Crystal	Functional	Remark	Result
Ta2C(01-11)/Mg3NF3(100)	r2SCAN+rVV10	this method failed a lab check: work of separation	work of separation W_sep 1.44 J/m²
film of Al(111) on LaB6(111)	r2SCAN+rVV10	-	work of separation W_sep 1.38 J/m²; interfacial work of adhesion (bounded above by 2γ of the metal) 1.38 J/m²; wetting angle θ 70 °; equilibrium interfacial distance d0 1.88 Å